Simulation summary

## LaAgPb (P63mc)
r²SCAN results
total solar absorptance of an opaque surface: 46 %
light transmittance τ_v of a 10 nm layer: 20 %
spectral width of the hyperbolic regime: 0.00 eV
average interband dielectric loss factor ε″ over the 800–2500 nm band: 19

## tetragonal PtGaO4 (No. 109)
r²SCAN results
total solar absorptance of an opaque surface: 74 %
light transmittance τ_v of a 10 nm layer: 82 %
spectral width of the hyperbolic regime: 0.00 eV
average interband dielectric loss factor ε″ over the 800–2500 nm band: 11

## gray tin (tin)
r²SCAN results
total solar absorptance of an opaque surface: 53 %
light transmittance τ_v of a 10 nm layer: 29 %
average interband dielectric loss factor ε″ over the 800–2500 nm band: 13

## orthorhombic Sc3ZnN (No. 74)
r²SCAN results
total solar absorptance of an opaque surface: 53 %
light transmittance τ_v of a 10 nm layer: 27 %
spectral width of the hyperbolic regime: 0.00 eV
average interband dielectric loss factor ε″ over the 800–2500 nm band: 21

## orthorhombic YPdP (No. 62)
r²SCAN results
total solar absorptance of an opaque surface: 56 %
light transmittance τ_v of a 10 nm layer: 25 %
spectral width of the hyperbolic regime: 0.00 eV
average interband dielectric loss factor ε″ over the 800–2500 nm band: 10

## hexagonal TiPH (No. 187)
r²SCAN results
total solar absorptance of an opaque surface: 48 %
light transmittance τ_v of a 10 nm layer: 20 %
spectral width of the hyperbolic regime: 0.00 eV
average interband dielectric loss factor ε″ over the 800–2500 nm band: 19

## rhombohedral SrCa2Ag2Sn2 (No. 166)
r²SCAN results
total solar absorptance of an opaque surface: 54 %
light transmittance τ_v of a 10 nm layer: 17 %
spectral width of the hyperbolic regime: 0.00 eV
average interband dielectric loss factor ε″ over the 800–2500 nm band: 4.6

## triclinic C26H22N6S8 (No. 2)
r2SCAN+rVV10 results
total solar absorptance of an opaque surface: 83 %
light transmittance τ_v of a 10 nm layer: 84 %
spectral width of the hyperbolic regime: 0.45 eV
average interband dielectric loss factor ε″ over the 800–2500 nm band: 1.0

## rhombohedral SrSn2As2 (No. 166)
r2SCAN+rVV10 results
total solar absorptance of an opaque surface: 53 %
light transmittance τ_v of a 10 nm layer: 24 %
spectral width of the hyperbolic regime: 0.00 eV
average interband dielectric loss factor ε″ over the 800–2500 nm band: 9.3

## Ba3Sn4Ge2 (C2/m)
r²SCAN results
total solar absorptance of an opaque surface: 53 %
light transmittance τ_v of a 10 nm layer: 22 %
spectral width of the hyperbolic regime: 0.00 eV
average interband dielectric loss factor ε″ over the 800–2500 nm band: 12

## tetragonal CrV2O6 (No. 136)
r2SCAN+U results
total solar absorptance of an opaque surface: 71 %
light transmittance τ_v of a 10 nm layer: 65 %
spectral width of the hyperbolic regime: 0.00 eV
average interband dielectric loss factor ε″ over the 800–2500 nm band: 12

## orthorhombic Y4GaCSb (No. 63)
r²SCAN results
total solar absorptance of an opaque surface: 54 %
light transmittance τ_v of a 10 nm layer: 36 %
spectral width of the hyperbolic regime: 0.00 eV
average interband dielectric loss factor ε″ over the 800–2500 nm band: 22

## orthorhombic Na3Sr2YbBi3 (No. 38)
r2SCAN+rVV10 results
total solar absorptance of an opaque surface: 64 %
light transmittance τ_v of a 10 nm layer: 34 %
spectral width of the hyperbolic regime: 0.00 eV
average interband dielectric loss factor ε″ over the 800–2500 nm band: 2.0

## monoclinic La2Cu2P3 (No. 12)
r²SCAN results
total solar absorptance of an opaque surface: 56 %
light transmittance τ_v of a 10 nm layer: 28 %
spectral width of the hyperbolic regime: 0.00 eV
average interband dielectric loss factor ε″ over the 800–2500 nm band: 12

## monoclinic BaBiSb (No. 11)
r2SCAN+rVV10 results
total solar absorptance of an opaque surface: 53 %
light transmittance τ_v of a 10 nm layer: 25 %
spectral width of the hyperbolic regime: 0.00 eV
average interband dielectric loss factor ε″ over the 800–2500 nm band: 17

## cubic VCrMnGa (No. 216)
r²SCAN results
total solar absorptance of an opaque surface: 47 %
light transmittance τ_v of a 10 nm layer: 20 %
average interband dielectric loss factor ε″ over the 800–2500 nm band: 29